Crystal; Space group; System; experiment; Theory; Remark; Surface energy [J/m2]
ordered PdGe0.5Si0.5(100); P21; 4.9 Å thick film; -; RPBE; doubtful: it includes the strain energy of another functional's geometry; 0.3
LaCuGe(11-20); P63/mmc; 8.6 Å thick film; -; PBEsol; -; 1.4
CoNiB; Ima2; (010) surface, 7.5 Å film; -; PBE; -; 2.7
CoCu; P-3m1; (10-10) surface, 8.7 Å film; -; PBE; -; 1.8
c-titanium disulphide(001); -; 9.8 Å thick film; -; PBE; -; 0.4
HfWCo2Si2(010); Pmc21; 14.1 Å thick film; -; AM05; doubtful: it includes the strain energy of another functional's geometry; 3.3
YSn3; Pm-3m; (111) surface, 13.3 Å film; -; PET-MAD-S 1.6 (machine-learned potential); -; 0.5
orthorhombic ZnGeN2; Pna21; (100) surface, 10.8 Å film; -; PBEsol; -; 1.7
K4HfCS6(010); Imm2; 11.3 Å thick film; -; r²SCAN; -; 0.2
dhcp elemental potassium(10-10); P63/mmc; 12.2 Å thick film; K (bcc, Im-3m): mean surface energy = 0.149 J/m²; PBEsol; doubtful: it includes the strain energy of another functional's geometry; 0.1
LiCoPO4; I-4; (100) surface, 9.5 Å film; -; WC; doubtful: it includes the strain energy of another functional's geometry; 0.8
PtPdNi2(110); Pmmm; 6.5 Å thick film; -; r²SCAN; doubtful: it includes the strain energy of another functional's geometry; 1.7
lanthanum orthotantalate (LaTaO4); Cmc21; (010) slab, 22.0 Å thick film; -; CHGNet 0.3.0 (machine-learned potential); -; 0.6
Ga2AlSbAs2(010); Imm2; 18.8 Å thick film; -; PBE+D3(BJ); doubtful: it includes the strain energy of another functional's geometry; 0.8
InGaS3(001); C2/m; 7.0 Å thick film; -; PBEsol; doubtful: a label or description may not fit the structure that was computed; 0.5
PdPtTe2(001); C2/m; 13.6 Å thick film; -; PET-OMAD-S (machine-learned potential); -; 0.9
Ga2Al3As4Sb(11-20); R3m; 4.1 Å thick film; -; PBE+D4; doubtful: it includes the strain energy of another functional's geometry; 0.7
D022 ZrAl3; I4/mmm; (100) surface, 4.0 Å film; -; PET-OMAD-S (machine-learned potential); -; 1.7
rutile-type rhodium(IV) oxide(001); -; 7.7 Å thick film; -; SevenNet-l3i5 (machine-learned potential); -; 1.6
ZrTaC2; P4/mmm; (110) surface, 4.6 Å film; -; MACE-MPA-0 (machine-learned potential); -; 2.0
ordered CaSe0.5Te0.5(11-20); R-3m; 4.4 Å thick film; -; LDA; -; 0.8
Ag2CuSb; Pmn21; (100) surface, 9.2 Å film; -; PET-OMat-S (machine-learned potential); -; 0.5
B2 ScRu; Pm-3m; (110) surface, 6.8 Å film; -; PBEsol; doubtful: it includes the strain energy of another functional's geometry; 2.3
WSiC2; P3m1; (11-20) surface, 6.2 Å film; -; PBE; doubtful: it includes the strain energy of another functional's geometry; 2.0